optPBE-vdW gives a neutral aluminum vacancy defect (VAl) (site 1 of 2) in ordered CoGa0.25Al0.75 [#47] (32 atoms per supercell) an electronic DOS in a window of about ±0.4 eV centered on the Fermi energy of 0.459 states/eV per atom.
v2-sregTM gives Co5Pt2Ni [#160] an electronic DOS in a window of about ±0.4 eV centered on the Fermi energy of 1.042 states/eV per atom, a degree of spin polarisation around EF of -63.86 % and a maximum local spin moment of 1.919 μ_B.
r2SCAN+D3(BJ) gives a neutral H interstitial in AlBr4 [P-1] (30-atom cell, from the pure elements) an E_f of 2.23 eV.
DFT-PBEsol gives a slab model of the (110) surface of Mn2As (approximately 8 Å thick, with Cu on the outermost Mn sites) (remark: doubtful) an electronic DOS in a window of about ±0.2 eV centered on the Fermi energy of 0.403 states/eV per atom, a degree of spin polarisation around EF of -10.05 % and a maximum local spin moment of 3.043 μ_B.